At the r2SCAN meta-GGA level, Hg substituting for In in Sc2InN3 in P2/m (1 in 4) shows a computed widest gap near the Fermi level of 0.626 eV and a computed gap between filled and empty levels of 0.000 eV.

At the r2SCAN meta-GGA level, a Ge-for-Al substitution in rhombohedral CaAl2B2O7 in R32 (1-in-8 replacement) (remark: doubtful: the cell isn't fully relaxed) shows a net spin moment of the cell of 1 μB and a largest spin moment on one atom of 0.172 μB.

According to r2SCAN meta-GGA, tetragonal Ti4ZnGe7 in I-4m2 has a density of states within about 0.4 eV of the Fermi level of 0.378 states/eV per atom.

According to r2SCAN+SOC, tetragonal ordered Ta0.5Nb0.5C in I41/amd has a computed band gap of 0.00 eV.

According to HSE06 hybrid DFT, monoclinic Mg2Ir2Si in C2/m has a density of states within about 0.4 eV of the Fermi level of 0.293 states/eV per atom.

At the GGA-PBEsol level, the (110) surface of LaPt3Al2 in Cmcm (12.7 Å film) shows a density of states within about 0.2 eV of the Fermi level of 0.518 states/eV per atom.

According to DFT-LDA, the (11-20) surface of VPdS2 in P-6m2 (4.6 Å film) has a density of states within about 0.2 eV of the Fermi level of 0.908 states/eV per atom.

At the r2SCAN meta-GGA level, an Y-for-Hf substitution (6-fold site) in orthorhombic Hf3Ni4Si4 in Immm (1-in-9 replacement) shows a lattice constant a of 3.835 Å, a lattice constant b of 6.382 Å, a lattice constant c of 12.62 Å, a mean distance from the doped site to its 6 nearest neighbours of 2.778 Å and a change in volume per atom of 1.431 %.

According to r2SCAN meta-GGA, orthorhombic BaCu2Si in Pmmn has a density of states within about 0.4 eV of the Fermi level of 0.376 states/eV per atom.

According to r2SCAN meta-GGA, a Sn-for-Ru substitution (site 2 of 2) in 9R-BaRuO3 (1-in-6 replacement) has a lattice constant a of 5.790 Å, a lattice constant c of 21.87 Å, a mean distance from the doped site to its 6 nearest neighbours of 2.065 Å and a change in volume per atom of 2.546 %.

At the GGA-PBEsol level, Cu3Au5In in Cm shows a density of 15.27 g/cm³, a mean distance to the nearest neighbour of 2.672 Å, a lattice constant a of 9.727 Å, a lattice constant b of 8.637 Å, a lattice constant c of 3.586 Å and a β of the conventional cell of 111.3 °.

According to r2SCAN meta-GGA, Ca2ScMoO6 in C2/m has a density of states within about 0.4 eV of the Fermi level of 0.215 states/eV per atom, a spin polarisation near the Fermi level of 92.07 % and a largest spin moment on one atom of 0.602 μB.

At the HSE06 hybrid DFT level, a neutral C-on-N antisite (site 1 of 4) in monoclinic Zr3Nb2CN4 in Cm (30 atoms per supercell, pure elements as reference) (remark: doubtful: it includes the strain energy of another functional's geometry) shows a formation energy of 1.02 eV.

According to GGA-PBEsol, a neutral O-site vacancy (4-fold site) in monoclinic Cu2MoO5 in C2/m (32 atoms per supercell, pure elements as reference) (remark: doubtful) has a formation energy of 1.62 eV.

According to HSE06 hybrid DFT, thortveitite-type In2Ge2O7 in C2/m has a computed widest gap near the Fermi level of 3.889 eV and a computed gap between filled and empty levels of 3.889 eV. As measured, it has a band gap of 4.43 eV.

According to r2SCAN meta-GGA, orthorhombic ZrSnS4 in Imma has a formation energy of -1.09 eV per atom.